{"compound": "a 6-atom Re cluster on bare MgO(100)", "system": "lowest form found, unreacted with the surface", "method": "rev-vdW-DF2", "remark": "the same calculation in r2SCAN+rVV10 missed its lab check", "binding energy per atom against isolated adatoms (positive if bound) [eV]": 4.10, "energy to detach one atom as an isolated adatom [eV]": 6.59, "energy per atom relative to the bulk metal [eV]": 3.03, "binding energy per atom against free atoms (positive if bound) [eV]": 5.05, "energy to split into adsorbed clusters of 4 and 2 atoms [eV]": 7.30, "energy to split into adsorbed clusters of 3 and 3 atoms [eV]": 8.43}
{"compound": "Co_4 adsorbed on Cl-covered α-cristobalite SiO2(101) (4.9 Cl/nm²)", "system": "minimum-energy configuration found, non-reacted with the surface", "method": "HSE06+D3(BJ)//r2SCAN+rVV10", "remark": "the same calculation in r2SCAN+rVV10 missed its lab check; an atom lies within the surface; may include a change of the surface itself; includes the cost of raising sunken adatoms to the surface; a lower flat form between the capping groups may have been missed; a much lower form may have been missed; rests on an intact structure that is metastable against reacting with the surface; the flat form may be barely stable, or a saddle", "binding energy per atom against isolated adatoms (positive if bound) [eV]": 1.23}
{"compound": "Ti2 adsorbed on clean wurtzite ZnO(10-10)", "system": "putative global minimum, including any reaction with the surface", "method": "PBEsol", "remark": "the same calculation in r2SCAN+rVV10 missed its lab check; may include a change of the surface itself; an atom lies within the surface; it reacts with the surface, and a lower structure may well be missing", "binding energy per atom against isolated adatoms (positive if bound) [eV]": -0.29, "energy per atom relative to the bulk metal [eV]": -2.47}
{"compound": "4-atom Sn nucleus on an Ir(111) substrate", "system": "minimum-energy configuration found, non-reacted with the surface", "method": "PBEsol", "remark": "the same calculation in r2SCAN+rVV10 missed its lab check", "binding energy per atom against isolated adatoms (positive if bound) [eV]": 0.05, "energy to detach one atom as an isolated adatom [eV]": 0.02, "energy to split into adsorbed clusters of 2 and 2 atoms [eV]": -0.02}